Computed values

Ni₄Pt₅Co₄ [No. 87]
functional: PBEsol
c13: 202.8 GPa
c33: 326.3 GPa
c44: 143.1 GPa
largest atomic spin magnetic moment: 1.867 μB
Poisson's ratio from the Hill-averaged bulk and shear moduli: 0.316
longitudinal sound velocity vl (polycrystalline): 5.077 km s⁻¹

CuRbCs₄Sb₂ [No. 166]
functional: PBEsol
c13: 4.02 GPa
c33: 36.69 GPa
c44: 2.91 GPa
Poisson's ratio from the Hill-averaged bulk and shear moduli: 0.365
longitudinal sound velocity vl (polycrystalline): 2.084 km s⁻¹
isotropic aggregate VS: 0.962 km s⁻¹